r2SCAN on HSE06 geometries gives a pair made of magnesium at the gallium position and magnesium at the gallium position in GaN (charge -1, spin 1/2, about Cs symmetry, nucleus: Ga with 4 N at 1.91 to 1.96 Å, 3.7 Å from the atom with the most spin, mean of 2 alike) (remark: the isotropic part lacks core polarization; in a test radical the isotropic part was over 25% off the all-electron value) an isotropic hyperfine parameter a(⁶⁹Ga) of -13.1 MHz and a ⁶⁹Ga anisotropic hyperfine parameter b (A∥ = a + 2b) of 0.27 MHz.